Calculated properties

| compound | space group | case | functional | remark | atomic spin population (Voronoi partitioning) [electrons] |
|---|---|---|---|---|---|
| o-HfO2 | Pca2_1, #29 | C substituting for O paired with H in an interstitial position, charge 0, spin 1/2, on the O site with 3 Hf at a mean 2.10 Å, about C1 symmetry, nucleus: Hf with 6 O at 2.04 to 2.22 Å, 1 C at 2.29 Å and 1 H at 2.47 Å, 2.29 Å from the atom with the most spin | r²SCAN on HSE06 geometries | this charge is never the stable one; the electron may be partly the host's own | 0.067 |